Calculated properties

In experiments on MgTiO3 (geikielite (hexagonal), R-3), the refractive index is 2.19 (mean index). r2SCAN predicts that LiNbO3-type MgTiO3 has a softest optical mode frequency at q = 0 (negative if unstable) of 250.0 cm-1, an average ε_∞ of 4.691, a n_avg (long-wavelength limit, mean over directions) of 2.166 and a refractive index difference n_e − n_o of -0.113.

MACE-MPA-0 (machine-learned potential) predicts that In2TeMoO8 (space group Cmmm) has a softest optical mode frequency at q = 0 (negative if unstable) of 106.7 cm-1.

HSE06 gives CuAuTe2 (space group P3m1) a softest optical mode frequency at q = 0 (negative if unstable) of 40.50 cm-1.

PBEsol predicts that Hf2W (space group I4/mmm) has a softest optical mode frequency at q = 0 (negative if unstable) of 97.26 cm-1.

PBEsol gives ZnO (space group P3m1) ((0001) in-plane biaxial strain of +2.4%) a softest optical mode frequency at q = 0 (negative if unstable) of 57.99 cm-1.

PBEsol gives Sr2PtTeO6 (space group C2/m) a softest optical mode frequency at q = 0 (negative if unstable) of 103.8 cm-1, an average ε_∞ of 5.094, a mean κ_lat (T = 300 K) of 7.366 W m⁻¹ K⁻¹, an average κ_L at 300 K (isotopically pure) of 7.393 W m⁻¹ K⁻¹ and a n_avg (long-wavelength limit, mean over directions) of 2.257.

r2SCAN gives Ir2Mg3 (space group P-3m1) a softest optical mode frequency at q = 0 (negative if unstable) of 89.28 cm-1.

PBEsol gives Al2RuPd (space group Fm-3m) (lattice fixed to that of Hf2RuPd) a softest optical mode frequency at q = 0 (negative if unstable) of 83.95 cm-1.

r2SCAN gives NaLuO2 (space group P63/mmc) (+1% uniaxial strain along [1-100]) a softest optical mode frequency at q = 0 (negative if unstable) of 31.78 cm-1, an average ε_∞ of 3.417 and a n_avg (long-wavelength limit, mean over directions) of 1.848.

PBEsol gives SrBaO4 (space group C2/m) a softest optical mode frequency at q = 0 (negative if unstable) of 51.98 cm-1, an average ε_∞ of 3.548 and a n_avg (long-wavelength limit, mean over directions) of 1.883.

HSEsol gives B33 NiTi (space group Cmcm) a softest optical mode frequency at q = 0 (negative if unstable) of 166.2 cm-1.

r2SCAN gives Cd5Se3Te2 (space group R3m) a softest optical mode frequency at q = 0 (negative if unstable) of 21.24 cm-1.

PBEsol predicts that TaAs (space group I41md) (under uniaxial strain of +1.5% in the [001] direction) has a softest optical mode frequency at q = 0 (negative if unstable) of 124.1 cm-1.

PBEsol predicts that SrCuPtSn2 (space group I-4m2) has a softest optical mode frequency at q = 0 (negative if unstable) of -53.26 cm-1.

PBEsol predicts that NiSn (space group P63/mmc) (under uniaxial strain of +1.5% in the [0001] direction) has a softest optical mode frequency at q = 0 (negative if unstable) of 137.4 cm-1.

MACE-MPA-0+D3(BJ) (machine-learned potential) predicts that InSbSe3 (space group Cmc21) (under uniaxial strain of +1.5% in the [100] direction) has a softest optical mode frequency at q = 0 (negative if unstable) of 26.04 cm-1.

PET-OMat-S+D3(BJ) (machine-learned potential) gives Na2AgCl3 (space group Immm) ((001) in-plane biaxial strain of +1%) a softest optical mode frequency at q = 0 (negative if unstable) of 53.17 cm-1.

r2SCAN predicts that InTlAl3Sb5 (space group Imm2) has a softest optical mode frequency at q = 0 (negative if unstable) of 29.72 cm-1.

PBEsol gives ScAu4 (space group I4/m) (under uniaxial strain of +1.6% in the [110] direction) a softest optical mode frequency at q = 0 (negative if unstable) of 76.49 cm-1.

SevenNet-0 (machine-learned potential) gives YRhInGa4 (space group P4/mmm) a softest optical mode frequency at q = 0 (negative if unstable) of 64.82 cm-1.

Measurements on unstrained ZnS (cubic, F-43m) find an electronic permittivity of 5.13. Measurements on unstrained ZnS (wurtzite, P63mc) find a size of the birefringence of 0.004 (single crystal, at 1400 nm). Measurements on unstrained ZnS (β, F-43m) find a refractive index of 2.36 (single crystal, at 600 nm). PBEsol predicts that ZnS (space group P63mc) ((0001) in-plane biaxial strain of +2%) has a softest optical mode frequency at q = 0 (negative if unstable) of 17.85 cm-1, an average ε_∞ of 6.113, a n_avg (long-wavelength limit, mean over directions) of 2.472 and a refractive index difference n_e − n_o of -0.032.

PET-OMat-S (machine-learned potential) gives MgPt2Ga (space group I4/mmm) a softest optical mode frequency at q = 0 (negative if unstable) of 61.99 cm-1.

SevenNet-0 (machine-learned potential) predicts that Sb4O4TeS (space group Cmmm) has a softest optical mode frequency at q = 0 (negative if unstable) of -135.1 cm-1.

r2SCAN predicts that Cs4BeAs2 (space group R-3m) has a softest optical mode frequency at q = 0 (negative if unstable) of 31.79 cm-1, an average ε_∞ of 4.564 and a n_avg (long-wavelength limit, mean over directions) of 2.136.